the aqueous oxidation of the Si-H bond of Si(SiH3)2F-H (a cluster model of silicon) by H2O2 with HCl (3 further explicit waters, etchant at 1 mol/L, its parts already together, multistep oxidation) was studied in LC-ωPBE-D3(BJ)/SMD//B3LYP-D4 (remark: this method missed its lab check; in ωB97M-V/SMD it lies below a neighboring minimum, so is no barrier from that side), where its ΔG at 25 °C from the separated reactants to the first transition state (Si–O bond formation with hydrogen transfer) equals 57.0 kJ/mol.
Within PBE0-D3(BJ)/SMD//B3LYP-D4, water attack on Si(OH)F2-OH with Si–O bond rupture under aqueous conditions (in neat water with 3 additional explicit waters, associative route) (remark: this method missed its lab check; the vibrations don't confirm a saddle) is found to have a ΔG_TS1 relative to the sum of the isolated reactants (Si–O bond making, T = 25 °C) of 30.0 kJ/mol and a ΔG‡ of TS4 (Si–O bond scission) measured from the separated reactants at 25 °C of 29.7 kJ/mol.